{"compound": "Cd2Zn4Se3Te3", "space_group": "P3m1", "method": "MS-B86bl", "calculated band gap [eV]": 0.34}
{"compound": "zirconium titanium tin selenide ZrTiSn₂Se₂", "space_group": "P4mm", "method": "DFT (r2SCAN)", "lattice constant a [Å]": 3.935, "lattice constant c [Å]": 8.236, "density [g/cm³]": 6.960, "mean distance to the nearest neighbour [Å]": 2.778, "shortest distance from Ti to its first shell of neighbours [Å]": 2.742, "longest distance from Ti to its first shell of neighbours [Å]": 2.984}